Calculated properties

Q: What does r²SCAN give for a neutral Ni vacancy in TaNi2Al3 (P4/mmm) (24-atom cell)?
A: The N(E) within ~0.4 eV of E_F is 0.346 states/eV per atom.

Q: What does LDA give for ZrNi2In5 (C2/m)?
A: The N(E) within ~0.4 eV of E_F is 0.379 states/eV per atom.

Task: estimate the WC result for neutral antisite Mg on the Y sublattice (MgY) in MgY2ScC (P4/mmm) (40-atom simulation cell).
Answer: N(E) within ~0.4 eV of E_F 0.908 states/eV per atom

Task: estimate the LDA result for a neutral vacant Ga site (VGa) in Zn2Ga2Al3 (P-1) (28-atom simulation cell).
Answer: N(E) within ~0.4 eV of E_F 0.372 states/eV per atom

Task: estimate the MS0 result for a neutral vacant Te site (VTe) (3-fold site) in RhAgTe4 (P2/m) (24-atom simulation cell).
Answer: N(E) within ~0.4 eV of E_F 0.388 states/eV per atom

Q: What does r²SCAN give for TiIrCo (P63/mmc)?
A: The N(E) within ~0.4 eV of E_F is 0.678 states/eV per atom.

Task: estimate the PBEsol result for a neutral vacant Ce site (VCe) in rock-salt cerium monoxide (32-atom simulation cell).
Answer: N(E) within ~0.4 eV of E_F 2.361 states/eV per atom

Q: What does r²SCAN give for neutral antisite Mg on the Zr sublattice (MgZr) in MgZrCu4 (F-43m) (24-atom simulation cell)?
A: The N(E) within ~0.4 eV of E_F is 0.448 states/eV per atom.